First-principles data

Compound & Symmetry & Case & Method & Remark & Result \\
\hline
Sc7BiO4Te8 & I4mm & - & r²SCAN & - & density ρ 5.643 g/cc; mean nearest-neighbor separation 2.528 Å; unit cell dimension a 5.619 Å; unit-cell parameter c 29.99 Å; average first-shell bond length around the Te site 2.910 Å \\
cubic ScNiZnAl & F-43m & - & r²SCAN & - & compression modulus 120 GPa \\
tetragonal LuFeNO & P4/mmm & spins up-up-down-down & HSE06 & - & highest spin magnetic moment among all atomic sites 3.442 μB \\
Al2V3Mo2 & C2/m & on the lattice of Hf2V3Mo2 & vdW-DF2 & - & calculated bandgap energy 0.00 eV \\
orthorhombic WMoRuNi & Pmm2 & +0.8% uniaxial strain along [010] & LDA & - & calculated bandgap energy 0.00 eV \\
orthorhombic CaPdAgSn$_2$ & F222 & I-4m2 order & r²SCAN & - & unit cell dimension a 6.457 Å; length of lattice vector b 6.532 Å; unit-cell parameter c 11.23 Å; density ρ 6.895 g/cc; mean nearest-neighbor separation 2.857 Å \\
monoclinic PbSi$_4$C$_5$ & Cm & - & r²SCAN & - & density ρ 5.432 g/cc; mean nearest-neighbor separation 1.912 Å; unit cell dimension a 10.62 Å; length of lattice vector b 3.189 Å; unit-cell parameter c 7.864 Å; β (conventional cell) 119.4 degrees \\
tetragonal Mg$_5$Lu & P4/mmm & - & PET-MAD-S 1.6 (machine-learned potential) & without LO-TO splitting & ω$_{max}$(Γ) 248 1/cm \\
orthorhombic SnCl$_3$Br & Pmn2$_1$ & at 2 GPa & DD-r2SCANH & - & calculated bandgap energy 5.56 eV \\
tetragonal Fe$_3$CoMnNi & P4mm & - & PBEsol & - & unit cell dimension a 2.804 Å; unit-cell parameter c 8.400 Å; density ρ 8.552 g/cc; mean nearest-neighbor separation 2.416 Å; shortest Mn nearest-neighbour distance 2.395 Å; largest Mn–ligand distance in the first coordination shell 2.433 Å \\
trigonal ZrSn$_2$O$_6$ & P-31m & - & LDA & doubtful & harmonic mean of the directional hole effective masses 1.205 mₑ \\
monoclinic Sr$_2$MgO$_2$I$_2$ & C2/m & - & RS-DDH & - & calculated bandgap energy 5.26 eV \\
rhombohedral GdPtAl$_4$Ge$_2$ & R-3m & - & r²SCAN & - & net magnetization 0.89 μB/atom \\
rhombohedral TiRuO$_3$ & R3c & - & r²SCAN & - & harmonic mean of the directional hole effective masses 1.102 mₑ \\
orthorhombic CsAgPdSe$_2$ & Imm2 & - & r²SCAN & - & E$_{form}$ -0.47 eV per atom \\
L12 FePt$_3$ & Pm-3m & +0.8% uniaxial strain along [111] & PBEsol+DMFT & not the ground state & largest persistent d-electron local moment in the paramagnet 2.930 μB; maximum short-time (τ = 0) d-shell moment 3.066 μB \\